DFT results

formula, system, theory, remark, result
CH2CCHC* → CH2C* + CHC* on Al-terminated Ni2Al3(10-11), -, RPBE//rev-vdW-DF2, not checked against measurements, reaction energy (each species adsorbed separately) 0.19 eV
diamond cubic silicon, "substitutional vanadium dopant, charge state -1, 2 unpaired electrons", r2SCAN + T-matrix, not checked against measurements; leaves out scattering by the defect's spin or reorientation, "lowest resonant phonon-scattering frequency (sharp or broad, from the scattering phase shifts) 3.2 THz"
ferroelectric Pca2_1 HfO2(001) film sandwiched between Mo-terminated MoN(0001) electrodes under short-circuit conditions, "8 cation layers, mismatch taken up by straining the NiAs-type MoN, abrupt interfaces, no domain walls, P = 0 taken at cubic fluorite", PBEsol on r2SCAN+rVV10 geometries, not checked against measurements; the electrode is strained by up to 5.7%, out-of-plane electric field in the film (negative if it opposes the polarization) 3.5 MV/cm
C vacancy (V_C) near the Al2O3/4H-SiC(0001) interface, "1.4 Å deep in 4H-SiC from interface 1, Al2O3 on the (0001) Si face, 4-fold Si-coordinated site", HSE06, one site in one model; shallow levels aren't counted; the defect moves or rebonds away from this site, stable charge with the Fermi level at the VBM of 4H-SiC 4 e; stable charge with the Fermi level at the CBM of 4H-SiC -2 e